{"formula": "a-SiOₓ (x = 1.75, Si40O70 model)", "case": "one NH3 molecule, at one cell's bottleneck, in a ring of 7 Si and 6 O atoms, centred 2.39 Å from the nearest atom of the undisturbed glass, closest contact H to O 2.02 Å", "xc": "r2SCAN+rVV10", "remark": "not checked against measurements; the glass is a bond-switching model", "permeation energy barrier ΔE_perm (top of the easiest pathway through the glass, with the free gas as zero) [eV]": 0.29, "percolation barrier for diffusion through the glass, measured from the deepest site [eV]": 1.00, "zero-point energy (ZPE) correction to the energy barrier for permeation [eV]": 0.10}
{"formula": "a-SiOₓ (x = 1.5, Si44O66 model)", "case": "one NH3 molecule", "xc": "rev-vdW-DF2 on r2SCAN+rVV10 geometries", "remark": "not checked against measurements; the glass is a bond-switching model; for the intact gas, which may also react with the glass; in some cells a lower path may be missing, or the gas only turns or shifts at the saddle, or one of the path's saddles is unconfirmed, so the barrier may be too low", "median permeation activation energy EP (5 cells, maximum along the most favorable pathway through the glass, measured from the free gas) [eV]": 0.68, "5-cell median of the bottleneck energy on the easiest diffusion path through the glass, relative to the most stable site [eV]": 1.35}
{"formula": "As2Se3 (amorphous)", "case": "one CO2 molecule, in the limiting constriction of one cell, whose centre lies 1.62 Å from the nearest atom of the undistorted network, shortest contact 3.04 Å for O···Se", "xc": "PBE0-D3(BJ) on r2SCAN+rVV10 geometries", "remark": "not checked against measurements; a learned potential made the glass", "permeation energy barrier ΔE_perm (top of the easiest pathway through the glass, with the free gas as zero) [eV]": 0.20, "percolation barrier for diffusion through the glass, measured from the deepest site [eV]": 0.60}
{"formula": "Si4O5N2 (amorphous)", "case": "one NH3 molecule, at one cell's bottleneck, in a ring of 8 Si, 3 N and 5 O atoms, centred 2.03 Å from the nearest atom of the undisturbed glass, closest contact H to O 1.94 Å", "xc": "rev-vdW-DF2 on r2SCAN+rVV10 geometries", "remark": "not checked against measurements; a learned potential made the glass; a lower path may be missing", "permeation energy barrier ΔE_perm (top of the easiest pathway through the glass, with the free gas as zero) [eV]": 1.53, "percolation barrier for diffusion through the glass, measured from the deepest site [eV]": 2.27}
{"formula": "organosilicate glass (SiCOH) with one methyl group to each Si (modelled as Si22C22O33H66)", "case": "one Kr atom", "xc": "r2SCAN on r2SCAN+rVV10 geometries", "remark": "not checked against measurements; the glass is a bond-switching model; in some cells the gas only turns or shifts at the saddle, or the top is approximate, as no saddle converged, or what the saddle joins is unconfirmed, or the barrier is only a lower bound for its path, or one of the path's saddles is unconfirmed, so the barrier may be too low", "median permeation activation energy EP (5 cells, maximum along the most favorable pathway through the glass, measured from the free gas) [eV]": 0.58, "5-cell median of the bottleneck energy on the easiest diffusion path through the glass, relative to the most stable site [eV]": 0.59}
{"formula": "Na2Si2O5 (amorphous)", "case": "one He atom, at one cell's bottleneck, in a ring of 3 Na, 2 Si and 5 O atoms, centred 1.96 Å from the nearest atom of the undisturbed glass, closest contact He to Na 2.12 Å", "xc": "r2SCAN on r2SCAN+rVV10 geometries", "remark": "not checked against measurements; a learned potential made the glass", "permeation energy barrier ΔE_perm (top of the easiest pathway through the glass, with the free gas as zero) [eV]": 0.45, "percolation barrier for diffusion through the glass, measured from the deepest site [eV]": 0.45}
{"formula": "amorphous Nb2O5", "case": "one H2O molecule, at one cell's bottleneck, centred 1.68 Å from the nearest atom of the undisturbed glass, closest contact H to O 1.69 Å", "xc": "r2SCAN+rVV10", "remark": "not checked against measurements; a learned potential made the glass; bonds of the glass change; for the intact gas, which may also react with the glass; what the saddle joins is unconfirmed; the barrier is only a lower bound for its path; one of the path's saddles is unconfirmed, so the barrier may be too low; a lower path may be missing", "permeation energy barrier ΔE_perm (top of the easiest pathway through the glass, with the free gas as zero) [eV]": 0.64, "zero-point energy (ZPE) correction to the energy barrier for permeation [eV]": 0.11}
{"formula": "HfAl2O5 (amorphous)", "case": "one Ar atom, at one cell's bottleneck, in a ring of 4 Al, 1 Hf and 5 O atoms, centred 1.89 Å from the nearest atom of the undisturbed glass, closest contact Ar to Al 2.35 Å", "xc": "PBE0-D3(BJ) on r2SCAN+rVV10 geometries", "remark": "not checked against measurements; a learned potential made the glass; bonds of the glass change; one of the path's saddles is unconfirmed, so the barrier may be too low", "permeation energy barrier ΔE_perm (top of the easiest pathway through the glass, with the free gas as zero) [eV]": 4.88, "percolation barrier for diffusion through the glass, measured from the deepest site [eV]": 3.77}
{"formula": "GeSe2 (amorphous)", "case": "one HF molecule, at one cell's bottleneck, in a ring of 13 Ge and 13 Se atoms, centred 2.9 Å from the nearest atom of the undisturbed glass, closest contact H to Se 2.40 Å", "xc": "rev-vdW-DF2 on r2SCAN+rVV10 geometries", "remark": "not checked against measurements; a learned potential made the glass", "permeation energy barrier ΔE_perm (top of the easiest pathway through the glass, with the free gas as zero) [eV]": -0.14, "percolation barrier for diffusion through the glass, measured from the deepest site [eV]": 0.38}
{"formula": "amorphous Ga2O3", "case": "one Ne atom, at one cell's bottleneck, in a ring of 6 Ga and 6 O atoms, centred 0.73 Å from the nearest atom of the undisturbed glass, closest contact Ne to Ga 2.31 Å", "xc": "r2SCAN on r2SCAN+rVV10 geometries", "remark": "not checked against measurements; a learned potential made the glass; bonds of the glass change; the barrier is only a lower bound for its path; one of the path's saddles is unconfirmed, so the barrier may be too low; a lower path may be missing", "permeation energy barrier ΔE_perm (top of the easiest pathway through the glass, with the free gas as zero) [eV]": 3.05, "percolation barrier for diffusion through the glass, measured from the deepest site [eV]": 2.79}
{"formula": "Y2Si2O7 (amorphous)", "case": "one triplet O2 molecule, diffusion bottleneck in a single cell, its center 1.75 Å from the closest atom of the guest-free glass, closest contact d(O···O) = 2.23 Å", "xc": "rev-vdW-DF2 on r2SCAN+rVV10 geometries", "remark": "not checked against measurements; a learned potential made the glass; bonds of the glass change; the search can miss sites where the gas takes an electron or reacts; what the saddle joins is unconfirmed; the barrier is only a lower bound for its path; the gas is partly an ion, which semilocal DFT favours; some of the gas's spin passes to the glass; one of the path's saddles is unconfirmed, so the barrier may be too low; a lower path may be missing", "permeation energy barrier ΔE_perm (top of the easiest pathway through the glass, with the free gas as zero) [eV]": 2.69, "percolation barrier for diffusion through the glass, measured from the deepest site [eV]": 2.33}
{"formula": "GeO2 (amorphous)", "case": "one He atom", "xc": "r2SCAN on r2SCAN+rVV10 geometries", "remark": "not checked against measurements; a learned potential made the glass", "median permeation activation energy EP (5 cells, maximum along the most favorable pathway through the glass, measured from the free gas) [eV]": 0.22, "5-cell median of the bottleneck energy on the easiest diffusion path through the glass, relative to the most stable site [eV]": 0.22}